Simulation summary

[HSE06] KLi2F3 [Immm], +0.8% biaxial strain in the (010) plane: maximum first-shell K–neighbour separation r_max = 3.502 Å, perpendicular strain ε⊥ along the (010) normal = -0.757 %